OH-terminated amorphous SiO2 (4.1 OH nm⁻²), MoO2Br2 adsorbed on a full inhibitor layer of bis(dimethylamino)dimethylsilane (bound by SiMe2(NMe2)2 + H* → SiC4H12N* + C2H7N; 2.1 per nm²), 10 Pa gas pressure, 1.45 nm² cell | transition-state theory on optB88-vdW//r²SCAN+rVV10 (remark: not checked against measurements; one patch of a glass that a learned potential made; the slab has a lower form; with estimated vibrations) | common logarithm of the fraction of sites occupied by the intact molecule at equilibrium at 400 °C, disregarding reactions: -7.9
bare W(110), (tert-butylimido)tris(dimethylamido)tantalum adsorbed on a full inhibitor layer of butanethiol (bound by BuSH → C4H9* + S* + ½ H2; 2.7 per nm²), 1.48 nm² cell, gas at 10 Pa | transition-state theory on r²SCAN+rVV10 (remark: not checked against measurements; with estimated vibrations) | common logarithm of the fraction of sites occupied by the intact molecule at equilibrium at 250 °C, disregarding reactions: -7.9